First-principles data

r²SCAN run on CoPdNi4Si12 in Cmmm (remark: doubtful) finished: ΔE_mix vs. I4/mmm CoNi₂Si₆ and I4/mmm PdNi₂Si₆ = 8.308 meV/atom